First-principles data

Formula & Case & Functional & Remark & Result \\
\hline
adsorbate-free Rh (111) facet & Cl atom (bonded to Mo) of intact adsorbed MoCl5, surface coverage 1.01 nm⁻² & r²SCAN+rVV10 & includes a rearrangement of the slab & bond length Cl-Mo 2.33 Å; height above the adsorbate-free surface's top heavy atom 4.5 Å \\
clean (100) facet of the cubic polymorph of TaN (distorted structure) & Cl atom (bonded to Mo) of intact adsorbed MoOCl4, surface coverage 0.65 nm⁻² & r²SCAN+rVV10 & the thin slab distorts; the surface is metastable, as it has a lower form; partly dissociated, with a bond stretched by over 18%; at best metastable, as a reacted form is lower & bond length Cl-Mo 2.38 Å; height above the adsorbate-free surface's top heavy atom 3.9 Å \\
bare CoSi2(111), ending in a Si-Co-Si trilayer & Cl atom (bonded to Mo, and to Si and Co of the surface) of intact adsorbed MoOCl4, coverage 0.91 per nm² & r²SCAN+rVV10 & partly dissociated, with a bond stretched by over 18%; at best metastable, as a reacted form is lower & bond length Cl-Mo 2.84 Å; bond length Cl-Si (to the surface) 2.32 Å; bond length Cl-Co (to the surface) 2.36 Å; height above the adsorbate-free surface's top heavy atom 1.7 Å \\